Calculated properties

At the BEEF-vdW level, the point defect Ba(Ca) in SrCaPd₄Sn₂ (P-6m2, No. 187) (1/4 substitution) shows a near-Fermi-level density of states (DOS, window half-width ≈ 0.4 eV) of 0.521 states/eV per atom.
According to r2SCAN+D3(BJ)-ATM, ZrTi₃C₂ (P-3m1, No. 164) has a near-Fermi-level density of states (DOS, window half-width ≈ 0.4 eV) of 0.770 states/eV per atom.
According to r²SCAN, NbWSe2Te2 (Cm) has a near-Fermi-level density of states (DOS, window half-width ≈ 0.4 eV) of 0.567 states/eV per atom.
At the PBEsol level, a neutral Ge vacancy (site 1 of 3) in Ge5Se6 (C2/m) (33-atom cell) shows a near-Fermi-level density of states (DOS, window half-width ≈ 0.4 eV) of 0.443 states/eV per atom.
At the GFN1-xTB (tight binding) level, Br substituting for Se (4-fold site) in Mo6BiSe8 (R-3) (1 in 16) (remark: doubtful: the cells may differ in a second way, such as a distortion that only some of them made, so their differences needn't come from the stated change) shows a near-Fermi-level density of states (DOS, window half-width ≈ 0.4 eV) of 0.561 states/eV per atom.
At the r2SCAN-L level, a neutral Cu vacancy (next to 2 Cu, 4 In and 6 Ni) in Ni5Cu3In4 (P2/m) (24-atom cell) shows a near-Fermi-level density of states (DOS, window half-width ≈ 0.4 eV) of 0.528 states/eV per atom.
According to r²SCAN, Cu substituting for Cr in MgCrPd6 (Pmmm) (1 in 4) has a near-Fermi-level density of states (DOS, window half-width ≈ 0.4 eV) of 0.906 states/eV per atom, a spin polarization P close to the Fermi level of 7.83 %, a total magnetic moment per cell of 3.223 μB and a maximum local spin moment of 3.497 μB.
According to HSE03, the point defect W(Rh)⁰ in WRhCo₂ (Amm2, No. 38) (32-site supercell) has a near-Fermi-level density of states (DOS, window half-width ≈ 0.4 eV) of 0.464 states/eV per atom, a spin polarization P close to the Fermi level of 2.51 %, a total magnetic moment per cell of 19.38 μB and a maximum local spin moment of 1.818 μB.
According to r²SCAN, Li substituting for Ga (5-fold site) in Sr2MgGa3Al4 (C222) (1 in 9) has a near-Fermi-level density of states (DOS, window half-width ≈ 0.4 eV) of 0.263 states/eV per atom.
At the HSE06 level, a neutral Sr vacancy in Sr2Rh4BiSb3 (C222) (30-atom cell) shows a near-Fermi-level density of states (DOS, window half-width ≈ 0.4 eV) of 0.557 states/eV per atom.
According to r²SCAN, NbV₂Ga₂ (C2/m, No. 12) has a near-Fermi-level density of states (DOS, window half-width ≈ 0.4 eV) of 0.599 states/eV per atom.
At the HSE06 level, Ca₃ZnAl₃Ge₂ (P31m, No. 157) shows a near-Fermi-level density of states (DOS, window half-width ≈ 0.4 eV) of 0.262 states/eV per atom.